Calculations on Pb2Cu2CoO2S2 (I4/mmm) with MACE-MPA-0 (machine-learned potential) (remark: doubtful: it relaxed to a cell whose proportions differ from the given one's by over 8%) yield a frequency of the lowest Γ-point optical mode (negative values denote imaginary frequencies) of -45.22 cm-1.

Calculations on In5Al3As4Sb4 (R3m) with PBEsol yield a formation enthalpy of -0.15 eV/atom.

With r2SCAN, we obtain for AlSe3Ti (Pnma, orthorhombic) a spin polarization around the Fermi energy of 99.66 % and a maximum atom-resolved spin moment of 0.937 Bohr magnetons.

With SCAN+rVV10, we obtain for LuSbSc (I4/mmm, tetragonal) a formation enthalpy of -0.81 eV/atom.